Calculated properties

Calculations on Cs2NiO3 in Cmcm with r²SCAN+U yield a heat of formation of -1.10 eV atom⁻¹.